* trigonal Cs4Li3Fe2Cr3O16 (P3): r2SCAN+U cell volume per atom 18 A^3/atom